DFT results

## Pt₃Ni₂CuAl₆ (space group No. 10), point defect Au_Ni, 1 of 4 replaced
DFT (r2SCAN) results
density of states within about 0.4 eV of the Fermi level: 0.287 states/eV per atom

## TaB₂ (tantalum diboride) (space group No. 141)
r²SCAN+D3(BJ)+SOC results
density of states within about 0.2 eV of the Fermi level: 0.291 states/eV per atom

## PtNi3 (space group R-3m)
MEAM (force field) results
volume: 12 Å³ per atom

## Fe₃CoPdNi (space group No. 6)
DFT-PBEsol results
volume: 12 Å³ per atom

## W₂Mo₁₃ (space group No. 2), (010) facet, film 12.8 angstroms in thickness
DFT (r2SCAN) results
remark: doubtful: a label or description may not fit the structure that was computed
mean distance to the nearest neighbour: 2.620 Å
distance between the film's outermost nuclei: 11.23 Å
shortest distance between two atoms: 2.516 Å

## Zr₃Zn₃N (space group No. 227)
WC results
remark: doubtful: it includes the strain energy of another functional's geometry
formation energy: -1.0 eV per atom

## C14 Laves phase ScTc₂, (10-10) facet, film 9.0 angstroms in thickness
DFT-PBEsol results
density of states within about 0.2 eV of the Fermi level: 0.889 states/eV per atom

## BaCdBiF, (100) thin film, ca. 9 Å thick, in the ordered crystal's own setting, outermost Bi sites occupied by Sb
HLE16 results
electron affinity: 2.5 eV

## CaAu₂GaAl (space group No. 129), (100) facet, film 8.6 angstroms in thickness
DFT (LDA) results
remark: doubtful
density of states within about 0.2 eV of the Fermi level: 0.399 states/eV per atom

## InSn₃ (space group No. 139), point defect Cd_In, 1 of 9 replaced
PET-OMat-S (machine-learned potential) results
substitution energy: 0.0 eV

## Ca₂PdH₄ (space group No. 139), neutral point defect Cuᵢ, 35-atom supercell, elemental reference states
DFT (LDA) results
remark: doubtful: it includes the strain energy of another functional's geometry
formation energy: 0.7 eV

## W₃Se₂Te₄ (space group No. 156), point defect Ta_W (site 2 of 3), 1 of 12 replaced
rVV10 results
calculated gap between filled and empty levels: 0.000 eV

## CsCaMnCl6 (space group C2)
GW (G₀W₀@r²SCAN) results
remark: doubtful
calculated widest gap near the Fermi level: 3.310 eV

## Pt₂NiZn (space group No. 139), (100) facet, film 7.8 angstroms in thickness
hybrid DFT (HSE06) results
density of states within about 0.2 eV of the Fermi level: 0.232 states/eV per atom
spin polarisation near the Fermi level: -36.87 %
largest spin moment on one atom: 1.381 μB

## RhTaO4 (space group P2/c), Mn substituting for Rh, 1 in 4
DFT-PBEsol results
calculated gap between filled and empty levels: 0.000 eV

## In₂CrTeO₈ (space group No. 65)
DFT-PBEsol results
density of states within about 0.4 eV of the Fermi level: 0.201 states/eV per atom
spin polarisation near the Fermi level: 84.59 %
largest spin moment on one atom: 1.711 μB